Formula, Case, Functional, Remark, "Energy of the transition state less that on the clean surface, both relative to the gas [eV]"
surface reaction HCOOH_ads → COOH_ads + H_ads on Mo(110) with 5.3 × 10¹⁴ cm⁻² of preadsorbed Br, surface cell area 1.12 nm², r2SCAN+rVV10//rev-vdW-DF2, "the same calculation in rev-vdW-DF2 missed its lab check on clean surfaces' barriers; the barrier may be too high, as the path starts above the reactants' lowest state; the layer rearranges into a higher form than its reference, and a lower one may exist", 0.69
elementary step HCOOH* → CHOH* + O* on EtCp-covered Ru(0001) (1.9 EtCp nm⁻²), surface cell area 1.59 nm², rev-vdW-DF2, this method missed its lab check on clean surfaces' barriers; the clean surface's cell may differ in width, 0.21